Computed values

We ran r²SCAN+SOC on Al$_2$AgS$_3$I [Cm] and found that its volume is 24.6 A^3/atom.

When GaAlN2 [Pmc21] (-3% biaxial strain in the (001) plane) is calculated with PBEsol on HSE06 bands+SOC, the μ$_n$ (directional avg., T = 300 K) is 879.5 cm²/Vs, the mean μ$_e$ in the strained plane at room temperature is 858.3 cm²/Vs, the electron mobility perpendicular to the strained plane at room temperature is 922.0 cm²/Vs, the μ$_p$ at room temperature (isotropic average) is 53.42 cm²/Vs, the ⟨μ$_h$⟩ in the strained plane (300 K) is 67.03 cm²/Vs and the μ$_h$,⊥ (⊥ to strained plane, T = 300 K) is 26.20 cm²/Vs. When Al0.5Ga0.5N (alloy, P63mc) is measured, the electron mobility is 74 cm²/(V s) (film, 4.4e+18 carriers per cm³, n-type, Si-In co-doped). When Al0.5Ga0.5N (alloy, wurtzite, P63mc) is measured, the hole mobility is 2.7 cm²/(V s) (film, 2.2e+17 carriers per cm³, p-type, Mg-doped, on AlN/sapphire template).

When Zn$_2$HgCdSe$_4$ [P$\bar{4}$2m] (+4.5% shear strain between [110] and [001]) is calculated with DFT-HSE06, the calculated E$_g$^dir is 1.242 eV, the E(ε) − E(0) is 4.960 meV per atom and the shear component of the stress tensor is 1.357 GPa.

When Cd$_2$Y [P6/mmm] is calculated with PET-OMat-S (machine-learned potential) (remark: without LO-TO splitting), the ω$_{max}$(Γ) is 151 cm⁻¹.

We ran DFT-PBEsol on Pt2HfGe2 [I4/mmm] and found that its density of electronic states g(E) within roughly 0.2 eV on either side of the Fermi level is 0.524 states/eV per atom.

When LaBaTe$_2$ [R$\bar{3}$m] (-1% biaxial strain in the (0001) plane) is calculated with DFT-PBEsol, the lowest ω$_{opt}$(Γ) (< 0 if imaginary) is 86.40 cm⁻¹.

When ordered BaSe$_{0.5}$Te$_{0.5}$ [P4/mmm] is calculated with DFT-PBEsol, the total (electronic + ionic) dielectric constant is 15.5.

We ran PET-OMat-S+D3(BJ) (machine-learned potential) on LaSbO$_4$ [C2/c] (remark: doubtful) and found that its bulk modulus K is 115 GPa.

We ran DFT-r2SCAN on Ti2AuH2 [I4/mmm] and found that its volume is 10.9 A^3/atom.

We ran PET-OMAD-S (machine-learned potential) on Sn$_2$VNb$_5$ [P$\bar{4}$m2] and found that its volume is 17.7 A^3/atom.

When ZnGaYLa [F$\bar{4}$3m] is calculated with DFT-PBEsol, the bulk modulus K is 62 GPa.

We ran HSE06+D3 on alpha-MgCl2 [R-3m] (+5.4% shear strain between [1-100] and [11-20]) and found that its calculated E$_g$^dir is 6.996 eV, its E(ε) − E(0) is 5.550 meV per atom and its shear component of the stress tensor is 1.438 GPa. Measurements on unstrained MgCl2 (R-3m) find a band gap of 9.2 eV.

When BiCaBaF [P4/nmm] is calculated with BEEF-vdW (remark: doubtful), the directionally averaged hole effective mass (harmonic mean) is 0.924 m₀.

We ran DFT (LDA) on PtRhMoW [Pmmm] and found that its formation energy from the elements is -0.27 eV per atom.

We ran DFT-PBEsol on Zn$_3$CaO$_4$ [P$\bar{4}$m2] (remark: doubtful) and found that its average electronic part of the relative permittivity is 4.562 and its n$_∞$ (orientational average) is 2.136.

When W$_2$InScO$_8$ [P$\bar{3}$m1] (at 6 GPa) is calculated with WC, the calculated E$_g$ is 2.34 eV.

When CdZnMg$_4$As$_4$ [Cm] is calculated with DFT-PBEsol, the mean first-shell distance ⟨R⟩ for the Mg site is 2.886 Å.

When SnSrTe$_2$ [Cm] is calculated with DFT-PBEsol, the volume is 34.1 A^3/atom.

We ran DFT-HSE06 on SnZnAg$_2$S$_2$Se$_2$ [Fmm2] and found that its calculated E$_g$^dir is 0.916 eV and its directionally averaged hole effective mass (harmonic mean) is 0.321 m₀.

When CdZnBe$_2$Se$_4$ [I$\bar{4}$] is calculated with PET-OMAD-S (machine-learned potential), the formation energy from the elements is -0.69 eV per atom.

We ran MS0 on SnHfSe$_2$Te$_2$ [C2/m] and found that its density of electronic states g(E) within roughly 0.2 eV on either side of the Fermi level is 0.367 states/eV per atom.

When Pt$_3$Ti [I4/mmm] is calculated with DFT-PBEsol, the density of electronic states g(E) within roughly 0.2 eV on either side of the Fermi level is 0.614 states/eV per atom and the Fermi-surface average of v$_F$ is 3.276 10⁵ m/s.

We ran GAM on PtPd2NiGe2 [P-4m2] and found that its density of electronic states g(E) within roughly 0.2 eV on either side of the Fermi level is 0.201 states/eV per atom.

When NbTiCAs [P$\bar{6}$m2] is calculated with PET-OMat-S (machine-learned potential), the elastic modulus C$_{44}$ is 158.9 GPa, the Hill-averaged Poisson ratio is 0.245, the polycrystalline longitudinal sound velocity is 6.966 km/s, the speed of sound (shear waves, polycrystal) is 4.046 km/s and the Debye temperature from elastic constants is 555.7 K.